Task: estimate the HISS result for TiW2 in Fd-3m.
Answer: calculated band gap 0.00 eV